## Ge1 Hf2 Si2 Ti1 Zr3 (No. 38)
DFT (LDA) results
remark: doubtful: it includes the strain energy of another functional's geometry
energy of mixing ΔE_mix (reference states: Zr3Ti3GeSi2 and Zr3Hf3GeSi2, both in space group P-62m): 4.796 meV/atom